Simulation summary

According to DFT-PBEsol, FeNiTi2O6 [R3] has a ΔEf of -2.17 eV atom⁻¹.